Computed values

With HSE06-D3(BJ)//r²SCAN+rVV10, we obtain for the reaction O-MoCl4* + H2S → O-MoCl3(SH)* + HCl (co-reactant's ligand exchange; following O-H* + MoCl5 → O-MoCl4* + HCl; the grafted Mo is bonded to one O of the surface) on α-cristobalite SiO₂(101) terminated by 4.9 non-geminal single silanol groups per nm² (lateral cell area of 1.63 nm²) (remark: r2SCAN+rVV10 missed its lab check on barriers) an activation barrier (from the adsorbed state) of 0.65 eV, a transition-state energy (relative to the separated reactants) of -0.06 eV, a reverse barrier (from the adsorbed products) of 0.43 eV and an overall barrier (largest rise from any state to a later one, desorption included) of 0.73 eV.